## monoclinic C12H16FNO5 (P2_1)
r2SCAN+rVV10 results
N 2p orbital occupancy per atom: 3.8
nitrogen 2p band centre (filled states only, valence band top at zero): -5.33 eV
F 2p orbital occupancy per atom: 5.3
fluorine 2p band centre (filled states only, valence band top at zero): -6.27 eV

## rhombohedral barium lanthanum yttrium telluride (Ba4La3YTe8) (R-3m)
r2SCAN+rVV10 results
Im ε_inter at ħω = 3 eV: 2.7
Im ε_inter at ħω = 5 eV: 7.9

## LiLa2Te4 (P21/m)
r2SCAN+rVV10 results
Drude plasma frequency: 3.25 eV
Fermi-surface rms average of vF: 11.4 ×10⁵ m/s
resistivity–mean free path product (ρλ): 57.4 ×10⁻¹⁶ Ω m²
minimum plasma energy ħω_p: 0.63 eV
plasma frequency along the direction where it is highest: 5.56 eV
product of resistivity and electron mean free path along the most favourable axis: 20.9 ×10⁻¹⁶ Ω m²

## tetragonal Cl4I2K2Te (I4/m)
r2SCAN+rVV10 results
shortest Te–Cl distance: 2.55 Å
shortest Te–I distance: 2.94 Å
shortest K–Cl distance: 3.27 Å

## triclinic rubidium niobium fluoride (Rb3NbF6) (P-1)
r2SCAN shifted to the HSE06 gap results
theoretical absorption onset relative to the band gap: 2.29 eV
threshold energy for direct absorption of 10 per micrometer: 8.48 eV
linear absorption coefficient (direct transitions, 589 nm): 0.00 per μm
η_max of an ideal 0.5 μm thick solar cell (direct transitions only): 1.4 %

## monoclinic Cu2HfSSe2 (C2/m)
r2SCAN results
effective mass of electrons: 0.86 m0

## YbNiC2 (Amm2)
r2SCAN results
C 2p orbital occupancy per atom: 3.2
C 2p-band center vs. EF (occupied states): -5.40 eV

## Ge13Sb13Te32 (P1)
r2SCAN+rVV10 results
Bader partial charge averaged over Ge sites: 0.40 e
Bader partial charge averaged over Sb sites: 0.53 e
Bader partial charge averaged over Te sites: -0.38 e

## Fe3(PO4)2(OH)3 (Pbcn)
HSE06 results
theoretical energy band gap: 3.5 eV

## Gd5O4(SeO3)2Br3 (C2/m), 155Gd Mössbauer spectrum
r2SCAN results
average isomer shift relative to the SmPd3 source: 0.55 mm/s

## tetragonal LaY2Pd intermetallic (P4/mmm)
r2SCAN results
net spin moment: 0.0 μB/atom

## tetragonal Mg4InSn4 intermetallic (I4/m)
r2SCAN results
400–700 nm absorption cross section per volume of a sphere in water in the small-particle limit: 7.0 μm²/μm³
700–1350 nm absorption cross section per volume of a sphere in water in the small-particle limit: 1.5 μm²/μm³

## tetragonal nickel platinum gallium silicide (Ni5Pt2GaSi2) (P4/mbm)
r2SCAN results
Ni 3d projected DOS at the Fermi level (states/eV per Ni atom): 0.50
Pt 5d projected DOS at the Fermi level (states/eV per Pt atom): 0.28
Ga 4s projected DOS at the Fermi level (states/eV per Ga atom): 0.017
Ga 4p projected DOS at the Fermi level (states/eV per Ga atom): 0.38
Si 3p projected DOS at the Fermi level (states/eV per Si atom): 0.27

## orthorhombic lanthanum rhodium phosphide (LaRh2P) (Cmmm)
r2SCAN results
C44: 48.7 GPa
C55: 80.5 GPa
C66: 59.7 GPa

## tetragonal sodium beryllium vanadium oxide (NaBeVO4) (I-4)
r2SCAN results
mean Na Bader volume: 9.2 Å³
mean Be Bader volume: 1.4 Å³
mean V Bader volume: 7.5 Å³
mean O Bader volume: 17.6 Å³

## rhombohedral H6K2O6Ti (R-3)
r2SCAN+rVV10 results
incompressibility: 28 GPa

## monoclinic calcium lead bromide (Ca2PbBr6) (C2/m)
r2SCAN+rVV10 shifted to the HSE06 gap results
RI (long-wavelength limit): 1.93
electronic dielectric constant: 3.71
index of refraction n for 589 nm light: 1.99
zero-frequency electronic birefringence Δn(0): 0.069
Δn at 589 nm: 0.077
V-number: 22

## triclinic lanthanum manganese nitride (LaMnN3) (P-1)
r2SCAN results
N 2p orbital occupancy per atom: 3.7
nitrogen 2p band centre (filled states only, valence band top at zero): -4.71 eV

## tetragonal Rh2Ga intermetallic (I4/mmm)
r2SCAN results
400–700 nm absorption cross section per volume of a sphere in water in the small-particle limit: 16 μm²/μm³
700–1350 nm absorption cross section per volume of a sphere in water in the small-particle limit: 4.5 μm²/μm³

## rhombohedral calcium lead indium oxide (CaPbIn2O6) (R3)
r2SCAN results
theoretical minimum vertical band gap in the presence of SOC: 1.63 eV

## rhombohedral copper chromium tin sulfide (Cu3Cr8SnS16) (R3m)
r2SCAN results
Cu 3d projected DOS at the Fermi level (states/eV per Cu atom): 0.47
Cr 3d projected DOS at the Fermi level (states/eV per Cr atom): 0.19
Sn 5s projected DOS at the Fermi level (states/eV per Sn atom): 0.034
Sn 5p projected DOS at the Fermi level (states/eV per Sn atom): 0.011
S 3p projected DOS at the Fermi level (states/eV per S atom): 0.24

## tetragonal barium strontium scandium oxide (Ba2SrSc2O6) (I4/mmm)
r2SCAN shifted to the HSE06 gap results
RI (long-wavelength limit): 1.94
electronic dielectric constant: 3.78
index of refraction n for 589 nm light: 1.98
zero-frequency electronic birefringence Δn(0): 0.029
Δn at 589 nm: 0.032
V-number: 35

## tetragonal ordered AuGa0.5Al1.5 (P-4m2)
r2SCAN results
width of the hyperbolic region: 0.00 eV
average interband ε₂ between 800 and 2500 nm: 8.6

## tetragonal calcium magnesium silicide (CaMgSi) (P4/nmm)
r2SCAN results
m* of holes parallel to the (001) plane: 0.23 m0
effective mass of holes in the c direction: 21 m0